Calculated properties

Q: What does optB88-vdW//rev-vdW-DF2 give for Al(CH3)2Cp adsorbed on Al/Cu-terminated η2-CuAl(001) (axes b < c < a) (remark: the same calculation in rev-vdW-DF2 missed its lab check on binding energies)?
A: The adsorption Gibbs free energy ΔG_ads(T, p) at T = 200 °C and p = 10 Pa, harmonic approximation is -0.20 eV, the adsorption Gibbs free energy ΔG_ads(T, p) at T = 300 °C and p = 10 Pa, harmonic approximation is 0.09 eV and the adsorption Gibbs free energy ΔG_ads(T, p) at T = 400 °C and p = 10 Pa, harmonic approximation is 0.38 eV.

Q: What does DFT (r2SCAN) give for C on Ga's site with added H near the interface of Al2O3 on cation-terminated In0.5Ga0.5As(001) (2.9 Å into In0.5Ga0.5As from interface 1 (cation-terminated top (001) face of In0.5Ga0.5As, in contact with Al2O3)) (remark: one site in one model; one charge is only metastable; includes a wider rearrangement of the stack; the defect moves or rebonds away from this site; the same calculation in HSE06 missed its lab check)?
A: The energy of the +2/0 transition level relative to the valence-band edge of In0.5Ga0.5As is -0.10 eV, the energy of the +1/0 transition level relative to the valence-band edge of In0.5Ga0.5As is -0.63 eV, the energy of the 0/-1 transition level relative to the valence-band edge of In0.5Ga0.5As is 1.64 eV and the energy of the 0/-2 transition level relative to the valence-band edge of In0.5Ga0.5As is 1.07 eV.

Task: estimate the HISS result for the complex formed by a missing In atom and In-site Mo in bixbyite In2O3 (first In site 6-coordinate by O, mean 2.19 Å, second In site 6-coordinate by O, mean 2.19 Å, spin-only moments 0 μB (charge +2) and 1 μB (charge +1), charge +1 in a higher-lying local minimum) (remark: one charge is never the lowest (negative U)).
Answer: configuration coordinate displacement ΔQ for the +2/+1 transition 2.97 amu^½ Å and maximum displacement of any atom between the q = +2 and q = +1 geometries 0.35 Å

Task: estimate the CCSD(T)//ωB97X-D3(BJ) result for the gas-phase dissociative ionization e⁻ + CF3CHFCF3 → i-C3F7⁺ + H + 2 e⁻ (parent molecule: 1,1,1,2,3,3,3-heptafluoropropane).
Answer: thermochemical threshold at 0 K 14.41 eV

Q: What does DFT-LDA give for a rutile cell of 24 TiO2 formula units with 2 Ti replaced with In and 1 O atom removed (stress-free P1 phase, most stable arrangement tested, ideal rutile frame with a ≤ b, single-domain state at fixed strain and 0 K) (remark: the same calculation in r2SCAN+rVV10 missed its lab check; the rutile cell can't hold a distortion that may lower it; the cell is polar, so this may be a frozen ferroelectric's response; undoped rutile TiO2 comes out much too soft)?
A: The minimum eigenvalue of the total (electronic + ionic) dielectric tensor is 96.1, the second-largest eigenvalue of the total (electronic + ionic) dielectric tensor is 197 and the largest principal static dielectric constant is 287.

Q: What does DFT (r2SCAN) give for an O atom (bonded to 1 Ga and 3 Zn; 3.34 Å from the defect) at an O vacancy with one H 3.2 Å away (charge -1; as H on metal; the missing O was bonded to 3 In and 1 Ga; the metals nearest to the vacant site are Zn at 1.4 Å, In at 1.8 Å, In at 2.3 Å, Ga at 3.0 Å and Ga at 3.5 Å) in InGaZnO4 in a low-density amorphous state at 5.53 g/cm³ (remark: such values missed their lab check; a learned potential made the glass; metals trap two of the electrons, and in HSE06 such forms are almost never as stable as charge +1; includes a lasting rearrangement of the glass)?
A: The ¹⁷O QCC (C_Q) is 2.86 MHz and the quadrupole asymmetry parameter η is 0.57.

Q: What does HSE06 on r²SCAN geometries give for As-doped β-Ga2O3 (C2/m, 8.33% of Ga sites substituted, 3.2×10²¹ cm⁻³) (r2SCAN cell dimensions of the dopant-free crystal, periodic neutral dopants on 6-coordinate sites with O ligands, local point group m, spin-orbit effects excluded) (remark: not checked against measurements)?
A: The host-core-aligned shift of the valence band maximum (VBM) with doping is -0.104 eV, the Bloch character retained by the valence band edge is 93 % and the As share of the VB edge is 0.1 %.

Task: estimate the r²SCAN+rVV10 result for Ta(NtBu)(NEt2)3 adsorbed on fluorinated β-Ga2O3(010), with 2.9 terminal F and 8.7 bridging F per nm² (coverage 0.49 per nm², intact) (remark: the surface is metastable, as it has a lower form).
Answer: surface deformation energy 2.23 eV, E(adsorbate in adsorbed geometry) − E(relaxed free adsorbate) 2.17 eV, interaction energy between the distorted adsorbate and distorted surface -7.62 eV and non-local van der Waals contribution to the adsorption energy -1.31 eV

Task: estimate the r²SCAN+rVV10 result for the band of the in-plane vibration of H bonded to three Mo (mixed with the bend of CH bonded to two C and Mo; the higher in wavenumber of 2 such; one mode per cell) at the reacting site after the step C5H5* → C5H4* + H* (earlier: Cp is adsorbed alone) on adsorbate-free Mo(110) (1.1 nm² per periodic cell) (remark: not checked against measurements; the product may have lower forms).
Answer: infrared intensity I_⊥ (per cell, field perpendicular to the surface plane) 0.6 km/mol

Task: estimate the r²SCAN+rVV10//rev-vdW-DF2 result for the reaction RhCl(CO)2* → RhCl(CO)* + CO* on Rh(111) precovered with 15.9 Zn per nm² (1.01 nm² cell) (remark: the same calculation in rev-vdW-DF2 missed its lab check on clean surfaces' barriers; it may split as it lands; the slab's lower magnetic state isn't used).
Answer: E_TS − E_IS, with the adsorbed reactant as initial state 0.88 eV

Q: What does RPBE-D3//r²SCAN+rVV10 give for acetic acid adsorbed on AlN(10-10), with one NH2 on each top Al and one H on each top N (coverage 1.08 per nm², reacted: split into C2H3O2 (unbound) and H (on N), 1 O-H bond opened) (remark: not checked against measurements; other products may be lower)?
A: The energy change on reactive adsorption of the gas-phase molecule (negative if exothermic) is -1.17 eV.

Task: estimate the r²SCAN ΔSCF on r²SCAN+rVV10 geometries result for a C atom (bonded to 3 H and Al) of intact adsorbed AlMe on adsorbate-free Cu(111) (surface coverage 1.14 nm⁻²) (remark: its lab check passed, but had no case like this; the hole is probably overscreened in this small cell).
Answer: C 1s BE (vs. E_F, one-point calibration to experiment) 283.69 eV

Task: estimate the RPBE//rev-vdW-DF2 result for the reaction ZrCp2Cl2(g) + 6 SiH3Cl(g) → ZrSi2(s) + 2 CpH(g) + 4 SiCl2(g) + 8 H2(g) (remark: this method missed its lab check, putting depositions too far uphill).
Answer: ΔE_elec of reaction 6.59 eV, Gibbs free energy of reaction at 200 °C and 1 bar partial pressure of each gas 1.89 eV, Gibbs free energy of reaction at 300 °C and 1 bar partial pressure of each gas 1.00 eV and Gibbs free energy of reaction at 400 °C and 1 bar partial pressure of each gas 0.11 eV

Q: What does HSE06 on r²SCAN geometries give for a Ga atom (bonded to 5 O; 3.26 Å from the defect) at interstitial H (charge -1; as a hydroxyl; nearest metals Ga at 2.5 Å, Ga at 2.6 Å, In at 2.9 Å, In at 3.1 Å and Ga at 3.3 Å) in amorphous In-Ga oxide (In:Ga = 1:2) (remark: such values missed their lab check; a learned potential made the glass; it may ionize in a larger cell; metals trap two of the electrons, and in HSE06 such forms are almost never as stable as charge +1)?
A: The ⁷¹Ga quadrupole coupling constant (C_Q) is -15.1 MHz.

Q: What does binary-encounter-Bethe (BEB) theory on G0W0 levels//ωB97X-D3(BJ) give for gaseous MoCp(CO)(NO) (name: carbonyl(cyclopentadienyl)(nitrosyl)molybdenum) (remark: not checked against measurements)?
A: The electron-impact total ionization cross section (TICS) at 8 eV is 0.180 Å², the electron-impact total ionization cross section (TICS) at 10 eV is 1.26 Å², the electron-impact total ionization cross section (TICS) at 12 eV is 2.78 Å², the electron-impact total ionization cross section (TICS) at 15 eV is 5.07 Å², the electron-impact total ionization cross section (TICS) at 20 eV is 10.0 Å² and the electron-impact total ionization cross section (TICS) at 30 eV is 17.2 Å².

Q: What does DFT (PBEsol) give for Al-substituted Pbca HfO2 (antipolar orthorhombic), Al/(all cations) = 12.5%, compensating O vacancy site fraction = 3.12% (epitaxial constraint: polar phase (001), biaxial strain 0%, orientation of lowest energy for this phase, 1 SQS, Hf28Al4O62) (remark: not checked against measurements; a more distorted form of the stress-free polar phase is lower)?
A: The ΔE vs. polar Pca21 film is 4.8 meV per formula unit.

Q: What does optB88-vdW//rev-vdW-DF2 give for the reaction Ni(EtCp)2* → Ni(cyclo[C(CHCH3)CHCHCHCH])(EtCp)* + H* on Ni/Si-terminated NiSi(111) precovered with 1.3 (EtCp) per nm² (slab cell with a surface area of 1.54 nm²) (remark: the same calculation in rev-vdW-DF2 missed its lab check on clean surfaces' barriers)?
A: The E_TS − E_IS, with the adsorbed reactant as initial state is 0.86 eV and the reverse activation energy relative to the separately adsorbed products is 1.95 eV.

Task: estimate the r²SCAN+rVV10 result for rutile TiO2–HfO2 with (100) superlattice ordering (P2/m phase, 7/1 cation-layer periodicity, no external stress) (remark: not checked against measurements; the rutile cell can't hold a distortion that may lower it).
Answer: Hf effective coordination number 6, max. Hf displacement from ideal site 0.00 Å and max. O displacement from ideal site 0.13 Å

Task: estimate the HSE06 on r²SCAN geometries result for SiGe (F-43m) with Zn on 3.12% of the Si sites (7.3×10²⁰ cm⁻³) (ordered alloy, periodic array of neutral dopants, at the undoped r2SCAN lattice, no spin-orbit coupling) (remark: not checked against measurements; the band is ill-defined at some k-points).
Answer: Bloch spectral weight of the unfolded band at the Fermi level E_F 64 %, projection of the band onto Zn atoms at the Fermi surface 8.3 % and projected weight of the undoped band on the atom to be replaced, at the Fermi surface 1.3 %

Task: estimate the HISS result for the complex formed by Si-site Ge and Si-site C in β-Si3N4 (total spin moment of 0 μB in the -2 charge state and 1 μB in the -3 charge state, with a metastable structure in the -2 charge state) (remark: one charge is never the lowest (negative U); from an extrapolated curve; such values missed their lab check).
Answer: E_rel (q = -3, from the q = -2 geometry) 3.52 eV

Task: estimate the HSE06 ΔSCF on r²SCAN geometries result for the nearest metal to an H on metal at interstitial H (charge -1) in amorphous In-Ga-Zn oxide (In:Ga:Zn = 2:3:1) (remark: not checked against measurements; a learned potential made the glass; without the cell's charged background, about 0.2 eV higher per unit of positive charge; some sites aren't minima in HSE06; some sites include a lasting rearrangement of the glass; most sites probably have a lower form).
Answer: In 3d XPS binding-energy shift from the element's average in the defect-free film (mean over 11 In-occupied sites) -0.08 eV, In 3d BE shift vs. the defect-free film's In mean (lowest of 11 In sites) -0.56 eV, In 3d core-level binding energy shift relative to the In average in the defect-free film (maximum over 11 sites where the atom is In) 0.62 eV, In 3d XPS binding energy shift from the indium average of the defect-free film, mean of the 5 sites coordinated to 4 O and 1 H 0.00 eV and In 3d XPS binding energy shift from the indium average of the defect-free film, mean of the 6 sites coordinated to 5 O and 1 H -0.16 eV

Q: What does DFT (r2SCAN) give for the complex formed by a missing Zn atom and Zn-site Cu in wurtzite ZnO [P6_3mc] (μ_tot(q = +1) = 4 μB, μ_tot(q = 0) = 3 μB) (remark: the spin is unsure; one charge would lose its carrier to a band; such energies were too low in their lab check)?
A: The vertical transition energy for radiative electron capture, initial charge state +1 is 1.16 eV and the vertical valence-band-to-defect transition energy, initial charge +1 is 0.10 eV.

Task: estimate the RPBE//rev-vdW-DF2 result for the reaction HCOOH* → COOH* + H* on Ru(10-15) precovered with 2.2 TMM per nm² (1.35 nm² cell, tmm: trimethylenemethane) (remark: the layer rearranges into a lower form than its reference; the layer has a lower arrangement that the search missed; the barrier may be too high, as the path starts above the reactants' lowest state; counts from the reactant's rearranged layer; the top may be too high, as its layer is in a higher form than the reactant's; the search may have missed a lower arrangement of the layer).
Answer: reverse activation energy relative to the separately adsorbed products 1.07 eV

Task: estimate the PBEsol ΔSCF on HSE06 geometries result for a Ga atom (bonded to 1 O at 1.93 Å and 3 N at 1.94 to 1.95 Å; bonded to the added O; 1.6 Å into the Al0.25Ga0.75N from the interface at the N face (000-1) of Al0.25Ga0.75N) at an N dangling bond (backed by three Ga) with O in place of the N (charge 0; 1.2 Å into the Al0.25Ga0.75N from the interface at the N face (000-1) of Al0.25Ga0.75N) in a stack of Al2O3/Al0.25Ga0.75N(0001) (remark: atoms' shifts narrowly missed their lab check; one small model of the interface; the glass has partly ordered).
Answer: ΔE_B(Ga 2p) relative to the same atom in the defect-free system 0.17 eV, initial-state term of ΔE_B(Ga 2p) relative to the same atom in the defect-free model 0.07 eV and ΔE_B^final(Ga 2p), screening term only, vs. the same atom without the defect 0.10 eV